formula & system & functional & remark & result \\
\hline
gas-phase reaction ScBr3 → ScBr2 + Br & - & r2SCAN+rVV10//PBE0-D3(BJ) & not checked against measurements & ΔH_r(T = 298 K) 436.2 kJ mol⁻¹ \\
the gas-phase reaction ZrBr4 + H2O → ZrBr3(OH) + HBr & - & CCSD(T)//PBE0-D3(BJ) & not checked against measurements & 298 K reaction enthalpy 15.9 kJ mol⁻¹ \\
gas-phase reaction Ru(Me-amd)2(CO)2 → Ru(Me-amd)2(CO) + CO & Me-amd: N,N'-dimethylacetamidinate & CCSD(T)//PBE0-D3(BJ) & the same calculation in ωB97M-V missed its lab check & ΔH_r(T = 298 K) 173.2 kJ mol⁻¹ \\
gas-phase reaction MoOF4 + B(OH)(OSiH3)2 → MoO(OB(OSiH3)2)F3 + HF & second reactant: a molecular model of boron's hydroxyl; surface modeled: silica & PW6B95-D3(BJ)//ωB97X-D3(BJ) & not checked against measurements; the new group bends back onto the metal, which a surface may not allow & ΔH_r(T = 298 K) 3.9 kJ mol⁻¹ \\
gas-phase silylation reaction WF₆ + Si₂H₆ → W(SiH₃)F₅ + SiH₃F & - & CCSD(T)//ωB97X-D3(BJ) & not checked against measurements & ΔH_r(T = 298 K) 28.2 kJ mol⁻¹ \\
gas-phase reaction Ti(CH3)2Cp2 → Ti(CH3)Cp2 + CH3 & - & PBE0-D3(BJ) & - & ΔH_r(T = 298 K) 165.7 kJ mol⁻¹; entropy change on reaction at a temperature of 298 K and a pressure of 1 bar 180 J/(mol K) \\
gas-phase reaction AlH(CH3)F → Al(CH2)F + H2 & - & RPBE//PBE0-D3(BJ) & not checked against measurements & ΔH_r(T = 298 K) 273.4 kJ mol⁻¹ \\
gas-phase reaction Ru(cod)(CO)3 → Ru(CO)3 + cod & cod: 1,5-cyclooctadiene & RPBE//PBE0-D3(BJ) & not checked against measurements & ΔH_r(T = 298 K) 151.7 kJ mol⁻¹ \\
the gas-phase reaction CH3CHCCCH2 → CH3CCCCH + H2 & - & rev-vdW-DF2//PBE0-D3(BJ) & not checked against measurements & ΔH_r(T = 298 K) 137.0 kJ mol⁻¹ \\
bimolecular gas-phase insertion step SiCl₂ + SiH₂Cl₂ → SiH₂ClSiCl₃ & - & PBE0-D3(BJ)//ωB97X-D3(BJ) & - & ΔH_r(T = 298 K) -151.3 kJ mol⁻¹ \\
gas-phase reaction Zn(C2H5)Cl → ZnHCl + C2H4 & - & PBE0-D3(BJ) & not checked against measurements & ΔH_r(T = 298 K) 120.8 kJ mol⁻¹; entropy change on reaction at a temperature of 298 K and a pressure of 1 bar 133 J/(mol K) \\
protonolysis reaction RhCl(CO)₂(g) + HCOOH(g) → Rh(HCOO)(CO)₂(g) + HCl(g) & - & PBE0-D3(BJ)//ωB97X-D3(BJ) & the same calculation in ωB97M-V missed its lab check on transition metals' reaction enthalpies & ΔH_r(T = 298 K) -24.3 kJ mol⁻¹ \\